DFT results

the Ru-Co-Ag-Cu compound RuCo2AgCu4 (space group R-3m) was studied in SevenNet-0 (machine-learned potential), where its c11 equals 221.2 GPa, its c12 equals 135.8 GPa, its c13 equals 110.9 GPa, its c33 equals 201.7 GPa and its c44 equals 16.21 GPa.